First-principles data

| compound | space group | method | result |
|---|---|---|---|
| CaTi2O5 | Pmmn | r2SCAN | ΔE(VB1–VB2) 0.00 eV |
| SrCuSn3 | I4mm | r2SCAN | mean Sr Bader volume 21.0 Å^3; mean Cu Bader volume 18.5 Å^3; mean Sn Bader volume 30.0 Å^3 |